First-principles data

[PBEsol+DMFT] trigonal NbSn₃S₈ (space group P3̄m1, #164), 2 GPa: maximum dynamically screened moment of a d shell in the paramagnetic state = 0.368 Bohr magnetons, largest instantaneous d-shell magnetic moment = 1.668 Bohr magnetons, effective mass enhancement = 1.206
[PBEsol+DMFT] rhombohedral Pt₂Co₃ (space group R3̄m, #166): maximum dynamically screened moment of a d shell in the paramagnetic state = 1.280 Bohr magnetons, largest instantaneous d-shell magnetic moment = 1.773 Bohr magnetons, effective mass enhancement = 2.760
[PBEsol+DMFT] trigonal SrHfNb₂O₈ (space group P3̄m1, #164), using the SrHfV₂O₈ cell parameters: maximum dynamically screened moment of a d shell in the paramagnetic state = 0.000 Bohr magnetons, largest instantaneous d-shell magnetic moment = 1.404 Bohr magnetons
[PBEsol+DMFT] trigonal TaNbVN₃ (space group P3, #143): maximum dynamically screened moment of a d shell in the paramagnetic state = 0.163 Bohr magnetons, largest instantaneous d-shell magnetic moment = 1.706 Bohr magnetons, effective mass enhancement = 1.212
[PBEsol+DMFT] monoclinic VAu₅ (space group P2/m, #10), under biaxial strain of +1.5% in the (001) plane, other dimensions fixed: maximum dynamically screened moment of a d shell in the paramagnetic state = 3.205 Bohr magnetons, largest instantaneous d-shell magnetic moment = 3.389 Bohr magnetons
[PBEsol+DMFT] rhombohedral NiSnF₆ (space group R3̄, #148): maximum dynamically screened moment of a d shell in the paramagnetic state = 1.930 Bohr magnetons, largest instantaneous d-shell magnetic moment = 1.948 Bohr magnetons
[PBEsol+DMFT] orthorhombic SrCdCu₄O₆ (space group Pmm2, #25), +3.6% (001) biaxial strain: maximum dynamically screened moment of a d shell in the paramagnetic state = 0.831 Bohr magnetons, largest instantaneous d-shell magnetic moment = 0.936 Bohr magnetons
[PBEsol+DMFT] monoclinic MgZnZrTiN₄ (space group P2/m, #10): maximum dynamically screened moment of a d shell in the paramagnetic state = 0.014 Bohr magnetons, largest instantaneous d-shell magnetic moment = 1.308 Bohr magnetons
[PBEsol+DMFT] cubic LiZrRhSn (space group F4̄3m, #216), -1.5% (001) biaxial strain: maximum dynamically screened moment of a d shell in the paramagnetic state = 0.000 Bohr magnetons, largest instantaneous d-shell magnetic moment = 1.186 Bohr magnetons
[PBEsol+DMFT] rhombohedral Hf₂TiN₂ (space group R3m, #160): maximum dynamically screened moment of a d shell in the paramagnetic state = 0.086 Bohr magnetons, largest instantaneous d-shell magnetic moment = 1.430 Bohr magnetons, effective mass enhancement = 1.051
[PBEsol+DMFT] tetragonal MoRh₃Zn₂ (space group P4/mmm, #123): maximum dynamically screened moment of a d shell in the paramagnetic state = 0.120 Bohr magnetons, largest instantaneous d-shell magnetic moment = 1.787 Bohr magnetons, effective mass enhancement = 1.147
[PBEsol+DMFT] tetragonal HfTiAl₂ (space group P4/mmm, #123): maximum dynamically screened moment of a d shell in the paramagnetic state = 0.303 Bohr magnetons, largest instantaneous d-shell magnetic moment = 1.641 Bohr magnetons, effective mass enhancement = 1.185
[PBEsol+DMFT] marcasite-type NiSe₂ (space group Pnnm, #58): maximum dynamically screened moment of a d shell in the paramagnetic state = 0.246 Bohr magnetons, largest instantaneous d-shell magnetic moment = 1.085 Bohr magnetons, effective mass enhancement = 1.476
[PBEsol+DMFT] orthorhombic Mo₃B₄ (space group Immm, #71): maximum dynamically screened moment of a d shell in the paramagnetic state = 0.090 Bohr magnetons, largest instantaneous d-shell magnetic moment = 1.721 Bohr magnetons, effective mass enhancement = 1.091
[PBEsol+DMFT] monoclinic Ta₁₀VCr (space group C2/m, #12): maximum dynamically screened moment of a d shell in the paramagnetic state = 0.521 Bohr magnetons, largest instantaneous d-shell magnetic moment = 1.971 Bohr magnetons, effective mass enhancement = 1.103
[PBEsol+DMFT] cubic Fe₃Si (space group Fm3̄m, #225): maximum dynamically screened moment of a d shell in the paramagnetic state = 2.353 Bohr magnetons, largest instantaneous d-shell magnetic moment = 2.615 Bohr magnetons
[PBEsol+DMFT] orthorhombic Sc₂TiPd₃ (space group Cmmm, #65): maximum dynamically screened moment of a d shell in the paramagnetic state = 0.293 Bohr magnetons, largest instantaneous d-shell magnetic moment = 1.648 Bohr magnetons, effective mass enhancement = 1.129
[PBEsol+DMFT] trigonal NbWSiC₃ (space group P3m1, #156), -0.8% (101̄0) biaxial strain: maximum dynamically screened moment of a d shell in the paramagnetic state = 0.037 Bohr magnetons, largest instantaneous d-shell magnetic moment = 1.620 Bohr magnetons, effective mass enhancement = 1.029
[PBEsol+DMFT] tetragonal MgFeNi₂C (space group P4/mmm, #123): maximum dynamically screened moment of a d shell in the paramagnetic state = 0.789 Bohr magnetons, largest instantaneous d-shell magnetic moment = 1.836 Bohr magnetons, effective mass enhancement = 1.939
[PBEsol+DMFT] VSiC2 (space group R3m), on the lattice of MoSiC2: maximum dynamically screened moment of a d shell in the paramagnetic state = 0.239 Bohr magnetons, largest instantaneous d-shell magnetic moment = 1.713 Bohr magnetons, effective mass enhancement = 1.228
[PBEsol+DMFT] MgNi2Ga (space group P4/mmm): maximum dynamically screened moment of a d shell in the paramagnetic state = 0.081 Bohr magnetons, largest instantaneous d-shell magnetic moment = 0.931 Bohr magnetons, effective mass enhancement = 1.302
[PBEsol+DMFT] rhombohedral CaLaTi₂O₆ (space group R32, #155): maximum dynamically screened moment of a d shell in the paramagnetic state = 0.206 Bohr magnetons, largest instantaneous d-shell magnetic moment = 1.263 Bohr magnetons, effective mass enhancement = 1.411
[PBEsol+DMFT] tetragonal Be₂GeTiP₄ (space group I4̄, #82), using the Be₂GeSiP₄ cell parameters: maximum dynamically screened moment of a d shell in the paramagnetic state = 0.023 Bohr magnetons, largest instantaneous d-shell magnetic moment = 1.468 Bohr magnetons
[PBEsol+DMFT] A15-type V₃Ge, +1.2% shear, axes [001] and [110]: maximum dynamically screened moment of a d shell in the paramagnetic state = 0.312 Bohr magnetons, largest instantaneous d-shell magnetic moment = 1.889 Bohr magnetons, effective mass enhancement = 1.324
[PBEsol+DMFT] tetragonal MoPt (space group P4/nmm, #129): maximum dynamically screened moment of a d shell in the paramagnetic state = 0.059 Bohr magnetons, largest instantaneous d-shell magnetic moment = 1.768 Bohr magnetons, effective mass enhancement = 1.081
[PBEsol+DMFT] VSe (space group P63/mmc) (remark: not the ground state): maximum dynamically screened moment of a d shell in the paramagnetic state = 2.949 Bohr magnetons, largest instantaneous d-shell magnetic moment = 3.098 Bohr magnetons
[PBEsol+DMFT] cubic MgZrCo₄ (space group F4̄3m, #216): maximum dynamically screened moment of a d shell in the paramagnetic state = 0.404 Bohr magnetons, largest instantaneous d-shell magnetic moment = 1.486 Bohr magnetons, effective mass enhancement = 1.702
[PBEsol+DMFT] Fe5SiAs (space group P4/mmm), -3% biaxial strain in the (001) plane: maximum dynamically screened moment of a d shell in the paramagnetic state = 1.533 Bohr magnetons, largest instantaneous d-shell magnetic moment = 2.172 Bohr magnetons
[PBEsol+DMFT] tetragonal BeAgVO₄ (space group I4̄, #82): maximum dynamically screened moment of a d shell in the paramagnetic state = 0.036 Bohr magnetons, largest instantaneous d-shell magnetic moment = 1.472 Bohr magnetons
[PBEsol+DMFT] trigonal Nb₂CuCS₂ (space group P3m1, #156), 10 GPa: maximum dynamically screened moment of a d shell in the paramagnetic state = 0.057 Bohr magnetons, largest instantaneous d-shell magnetic moment = 1.672 Bohr magnetons, effective mass enhancement = 1.058
[PBEsol+DMFT] tetragonal NiPdZn₂As₂ (space group P4̄m2, #115), +0.75% uniaxial deformation along [100]: maximum dynamically screened moment of a d shell in the paramagnetic state = 0.038 Bohr magnetons, largest instantaneous d-shell magnetic moment = 0.952 Bohr magnetons, effective mass enhancement = 1.103
[PBEsol+DMFT] hexagonal Zr₃Rh₂NiGa₃ (space group P6̄2m, #189): maximum dynamically screened moment of a d shell in the paramagnetic state = 0.045 Bohr magnetons, largest instantaneous d-shell magnetic moment = 1.232 Bohr magnetons, effective mass enhancement = 1.051